DFT results

| crystal | symmetry | case | theory | remark | result |
|---|---|---|---|---|---|
| bare monoclinic HfO2(-111) | - | O atom (bonded to O and 2 Hf of the surface) of adsorbed atomic O, coverage 0.76 per nm² | r2SCAN ΔSCF on r2SCAN+rVV10 geometries | not checked against measurements; less sure, as electrons probably drifted into a level that the hole pulls down | core-level O 1s binding-energy shift (relative to O bonded to 2 H in gaseous H2O) -2.15 eV; final-state (screening) part of the O 1s shift (relative to O bonded to 2 H in gaseous H2O) -4.12 eV |
| amorphous oxide of Ga and Zn in the atomic ratio 2:1 | - | 13 O atoms (those within 4 Å of the defect) at an O vacancy holding one H (charge +1; as H on metal; the missing O was bonded to 2 Ga and 2 Zn; nearest metals Ga at 1.7 Å, Ga at 2.2 Å, Zn at 2.5 Å, Zn at 2.5 Å and Zn at 2.9 Å) | r²SCAN | not checked against measurements; a learned potential made the glass; without the cell's charged background, about 0.2 eV higher per unit of positive charge | mean initial-state O 1s binding-energy shift (relative to the same atoms without the defect) 0.25 eV |
| adsorbate-free Ir(111) | - | band of the symmetric Ir-N stretch of N bonded to two C and two Ir (mixed with the motion of the slab's own bonds; one mode per cell) at the reacting site before the step NMe2* + H* → HNMe2 (earlier: HNMe2 dissociates at a bond to H), computational cell 1.0 nm² in area | GGA-PBEsol | - | mean length of the stretching bonds 2.118 Å |
| cubic gallium monoarsenide | - | Rh incorporated on the Ga sublattice, overall spin moment 1 μB when the defect charge is +1, 2 μB when it is 0 | DD-r2SCAN + one-dimensional multiphonon theory with HSE06 coupling | the spin is unsure; from an extrapolated curve; such values missed their lab check badly, and real capture can be far faster | direct multiphonon capture cross-section at 300 K (hole capture at charge 0) 1.1e-16 cm² |
| zinc-blende Si$_{0.5}$Ge$_{0.5}$ | - | complex formed by Ga incorporated on the Si sublattice and a Ge vacancy, alloy with ordered site occupancy, spin-only moment 0 μ_B at charge state +1, 1 μ_B at charge state 0 | DD-r2SCAN | the same atoms are lower as another defect | mass-weighted displacement ΔQ between the charge states (+1/0) 3.24 amu^½ Å; largest displacement of an atom between the charge states (+1/0) 0.26 Å |
| otherwise Cl-covered Ge(001)-2×1 | - | band of the antisymmetric Si-H stretch of SiH3 bonded to Ge (2 modes per cell) at the reacting site after the step SiH4(g) → SiH3* + H* (at the two atoms of one dimer (bare Ge and bare Ge)), 2.6 nm² cell | r2SCAN+rVV10 | not checked against measurements; the product may have lower forms | infrared intensity (per cell, field normal to the surface) 1.2 km/mol |
| rutile tin(IV) oxide | #136 | complex formed by Sb incorporated on the Sn sublattice and an O vacancy, charge-state-specific ground-state geometry | HSE | not checked against measurements | relaxation volume (charge +1, Fermi level at the valence band top) 1.2 Å³; relaxation volume (charge +1, Fermi level at the conduction band bottom) 10.0 Å³; slope of the formation energy with tensile biaxial strain in the (001) plane (charge +1, Fermi level at the valence band top) -45 meV/%; slope of the formation energy with tensile strain under uniaxial stress along [100] (charge +1, Fermi level at the valence band top) -9 meV/% |
| tetragonal IrO$_2$ (iridium(IV) oxide) | #136 | helium trapped by the oxygen vacancy, V_O-trapped He, 5 O/2 Ir coordination, V_O formation counted, referenced to He(g) and pure O | r2SCAN+rVV10 on rescaled r2SCAN geometries | not checked against measurements | solution energy (without zero-point energy) 5.57 eV; solution energy (with zero-point energy from r2SCAN) 5.67 eV |